DFT results

Formula  Space group  Functional  Real part of the relative permittivity at 633 nm  Im(ε) at 633 nm
BaCuBi₃  Pmn2₁  r2SCAN+rVV10  -6.8  17
Sc8Se  P-62m  r2SCAN meta-GGA  3.0  22
La₄Pd₃Au  Pmm2  r2SCAN meta-GGA  -0.95  14
Y₄IrAu₃  P4/mmm  r2SCAN meta-GGA  -2.6  6.7
SrMg₂Ga  Cmcm  r2SCAN meta-GGA  -7.1  32
Hf₄AlGe  I422  r2SCAN meta-GGA  4.5  15
Sc₄Rh₂Pd₃  P-3m1  r2SCAN meta-GGA  -2.3  13
Ca3Pd3Cu  Cmcm  r2SCAN meta-GGA  -4.2  12